VCoSi [Pnma], gap: own; Meep, on r2SCAN; two-pitch best-focus delta of the mask 5.9 nm; dense L/S contrast of the mask 96.1 %
YRu2Ge2 [I4/mmm], gap: HSE06; an index that was given by hand (remark: with an index that was given by hand); two-pitch best-focus delta of the mask 5.2 nm; absorber thickness for OD = 3 at λ = 193 nm 43 nm; dense L/S contrast of the mask 94.9 %; film refractive index at 193 nm 2.22; film k at 193 nm 2.43
Ir<sub>2</sub>Te<sub>5</sub> [P-1], gap: HSE06; Meep, on r2SCAN+rVV10; two-pitch best-focus delta of the mask 7.5 nm; dense L/S contrast of the mask 94.8 %
Au<sub>3</sub>Si<sub>4</sub>P<sub>4</sub>H [R3m], gap: HSE06; Meep, on r2SCAN with the gap of HSE06; two-pitch best-focus delta of the mask 6.3 nm; dense L/S contrast of the mask 93.9 %
ordered Sc<sub>3</sub>Ru<sub>4</sub>In<sub>0.8</sub>Ga<sub>0.2</sub> [I4/m], gap: HSE06; Meep, on r2SCAN; two-pitch best-focus delta of the mask 11.3 nm; dense L/S contrast of the mask 92.2 %
Nb<sub>8</sub>W<sub>6</sub>O<sub>7</sub> [P4/mmm], gap: HSE06; an index that was given by hand (remark: with an index that was given by hand); two-pitch best-focus delta of the mask 5.1 nm; absorber thickness for OD = 3 at λ = 193 nm 42 nm; dense L/S contrast of the mask 95.8 %; film refractive index at 193 nm 2.44; film k at 193 nm 2.44
Ba2BiAlTe3Se2 [Pnma], gap: HSE06; Meep, on r2SCAN with the gap of HSE06; two-pitch best-focus delta of the mask 7.5 nm; dense L/S contrast of the mask 95.2 %
LaAsO [Cmcm], gap: HSE06; Meep, on r2SCAN; two-pitch best-focus delta of the mask 5.5 nm; dense L/S contrast of the mask 97.3 %
Bi<sub>3</sub>Rh<sub>3</sub>O<sub>11</sub> [Pn-3], gap: HSE06; Meep, on r2SCAN; two-pitch best-focus delta of the mask 5.5 nm; dense L/S contrast of the mask 97.3 %
LaIr<sub>2</sub>B<sub>2</sub> [Fddd], gap: HSE06; Meep, on r2SCAN; two-pitch best-focus delta of the mask 5.8 nm; dense L/S contrast of the mask 98.1 %
ScHf2Ir2PtBiSb2 [Imm2], gap: HSE06; Meep, on r2SCAN with the gap of HSE06; two-pitch best-focus delta of the mask 5.7 nm; dense L/S contrast of the mask 94.6 %
yuanjiangite (AuSn), gap: HSE06; an index that was given by hand (remark: with an index that was given by hand); two-pitch best-focus delta of the mask 7.2 nm; absorber thickness for OD = 3 at λ = 193 nm 62 nm; dense L/S contrast of the mask 95.8 %; film refractive index at 193 nm 1.60; film k at 193 nm 1.75
LaOTe [P4/nmm], gap: HSE06; Meep, on r2SCAN; two-pitch best-focus delta of the mask 5.9 nm; dense L/S contrast of the mask 97.8 %
MnIrSn [Cmcm], gap: HSE06; Meep, on r2SCAN; two-pitch best-focus delta of the mask 7.2 nm; dense L/S contrast of the mask 94.3 %
TbZnSn [P63/mmc], gap: HSE06; an index that was given by hand (remark: with an index that was given by hand); two-pitch best-focus delta of the mask 6.2 nm; absorber thickness for OD = 3 at λ = 193 nm 44 nm; dense L/S contrast of the mask 94.4 %; film refractive index at 193 nm 2.00; film k at 193 nm 2.40